Computed values

## wz-Al0.67Sc0.33N with a cation-site Y concentration of 8.33%, stress-free, one quasi-random Al28Sc16Y4N48 cell
DFT (LDA) results
static dielectric constant perpendicular to c at fixed strain: 10.48
low-frequency dielectric constant for E ∥ c, clamped cell: 14.86